* CrV₃O₈ (chromium vanadium oxide) (C2/m, No. 12): r2SCAN+U density 4.70 g/cm³, energy above competing phases 35 meV/atom, states at Fermi level 0.17 per eV per atom
* CsCrVCl₆ (cesium chromium vanadium chloride) (P3m1, No. 156): r2SCAN+U density 2.70 g/cm³, energy above competing phases 17 meV/atom
* CoRh (Pmma): GGA-PBEsol density 11.10 g/cm³, states at Fermi level 1.20 per eV per atom
* CuNi₆O₈ (copper nickel oxide) (Immm, No. 71): r²SCAN density 6.39 g/cm³, energy above competing phases 18 meV/atom, cohesive energy 4.71 eV/atom, states at Fermi level 0.11 per eV per atom
* intermetallic ScTi₂ZnAl₆ (Cmmm, No. 65): r²SCAN density 3.79 g/cm³, energy above competing phases 16 meV/atom, cohesive energy 4.10 eV/atom, states at Fermi level 0.40 per eV per atom
* Sr₃FeMoO₇ (strontium iron molybdenum oxide) (I4mm, No. 107): r²SCAN density 5.45 g/cm³, energy above competing phases 25 meV/atom, cohesive energy 5.60 eV/atom, states at Fermi level 0.26 per eV per atom
* PoTe (R3, No. 146): r2SCAN+rVV10 density 7.63 g/cm³, cohesive energy 2.46 eV/atom
* ZnV₂O₆ (zinc vanadium oxide) (C2/m, No. 12): GGA-PBE density 3.61 g/cm³, energy above competing phases 20 meV/atom, cohesive energy 5.53 eV/atom [experimental value: ZnV2O6 (C2): density = 4.38 g/cm³ (single crystal, X-ray density)]
* Sc2FeOs3 (P63/mmc): r²SCAN density 12.34 g/cm³, energy above competing phases 4 meV/atom, cohesive energy 6.57 eV/atom, states at Fermi level 0.61 per eV per atom
* LiBr·H₂O (Cmcm, No. 63): r2SCAN+rVV10 density 2.82 g/cm³, cohesive energy 3.50 eV/atom [experimental value: LiBr(H2O) (phase not stated): density = 2.51 g/cm³]
* Li3PtH6 (R-3c): r²SCAN density 4.08 g/cm³, cohesive energy 2.80 eV/atom, states at Fermi level 0.197 per eV per atom
* ordered Cs₀.₅Na₀.₅Sn (P2₁/c, No. 14): r²SCAN density 3.79 g/cm³, energy above competing phases 32 meV/atom, cohesive energy 2.40 eV/atom
* CuCs₃Br₂F₃ (P1̄, No. 2): r²SCAN density 4.05 g/cm³, energy above competing phases 37 meV/atom, cohesive energy 3.42 eV/atom
* BiI₃ (bismuth iodide) (Cmcm, No. 63): GGA-PBE density 4.67 g/cm³, energy above competing phases 80 meV/atom, cohesive energy 2.02 eV/atom [experimental value: BiI3 (R-3): cohesive energy = 1.62 eV per atom (heats of formation); BiI3 (hexagonal layered, R-3): density = 5.8 g/cm³]
* LiSnN (R3m): vdW-DF-cx density 5.04 g/cm³, energy above competing phases 45 meV/atom
* TiVCl₄ (titanium vanadium chloride) (P2/c, No. 13): r2SCAN+U+rVV10 density 3.00 g/cm³, energy above competing phases 142 meV/atom
* MnZnSn₂As₄ (manganese zinc tin arsenide) (I4̄, No. 82): r²SCAN density 5.27 g/cm³, energy above competing phases 20 meV/atom, cohesive energy 3.08 eV/atom
* La₂FeRhO₆ (lanthanum iron rhodium oxide) (P2₁/c, No. 14): GGA-PBE density 7.06 g/cm³, energy above competing phases -8 meV/atom, cohesive energy 6.05 eV/atom
* Cs₂LiAl₃F₁₂ (cesium lithium aluminum fluoride) (P4₃32, No. 212): r2SCAN0 density 4.07 g/cm³, energy above competing phases 9 meV/atom
* RbAuTe (rubidium gold telluride) (Pmma, No. 51): r²SCAN density 5.76 g/cm³, energy above competing phases 12 meV/atom, cohesive energy 2.92 eV/atom
* La₂Co₃Si₅ (lanthanum cobalt silicide) (Ibam, No. 72), spin-unpolarized: r²SCAN density 6.17 g/cm³, cohesive energy 5.15 eV/atom, states at Fermi level 0.584 per eV per atom
* CsCl-type LaTe: GGA-PBE density 7.23 g/cm³, energy above competing phases 126 meV/atom, cohesive energy 4.79 eV/atom, states at Fermi level 0.72 per eV per atom [experimental value: LaTe (cubic, Fm-3m): density = 6.68 g/cm³ (theoretical density)]
* MgOHCl (P2₁/m, No. 11): r2SCAN+D3 density 2.31 g/cm³
* Mn₄CrS₅ (manganese chromium sulfide) (Cmc2₁, No. 36): r2SCAN+rVV10 density 3.45 g/cm³, energy above competing phases 79 meV/atom, cohesive energy 4.29 eV/atom
* Ba₂CaB₂O₆ (C2/m, No. 12): r2SCAN+rVV10 density 4.79 g/cm³, energy above competing phases -46 meV/atom, cohesive energy 6.46 eV/atom
* Zn₂P₂S₆ (C2/m, No. 12): r2SCAN+D4 density 3.22 g/cm³, energy above competing phases 0 meV/atom [experimental value: density = 3.24 g/cm³ (monoclinic, calculated from lattice parameters, X-ray)]
* CuMo₂Cl₇ (copper molybdenum chloride) (P2₁/m, No. 11): r2SCAN+rVV10 density 3.48 g/cm³, energy above competing phases 42 meV/atom, cohesive energy 3.63 eV/atom
* Cu2ZnTcO6 (P1): r2SCAN+rVV10 density 6.21 g/cm³, energy above competing phases 62 meV/atom, cohesive energy 4.58 eV/atom, states at Fermi level 0.09 per eV per atom
* RbBF4 (P4/n): r²SCAN density 3.32 g/cm³, energy above competing phases 17 meV/atom, cohesive energy 4.98 eV/atom
* Mn₂VO₄ (manganese vanadium oxide) (C2/c, No. 15): r²SCAN density 4.85 g/cm³, energy above competing phases 5 meV/atom, cohesive energy 5.49 eV/atom
* LuTiSi (P4/nmm), no spin: r²SCAN density 7.17 g/cm³, cohesive energy 5.27 eV/atom, states at Fermi level 0.72 per eV per atom
* TiPdAs (P-62m): r2SCAN+rVV10 density 8.11 g/cm³, energy above competing phases 31 meV/atom, cohesive energy 4.94 eV/atom, states at Fermi level 0.13 per eV per atom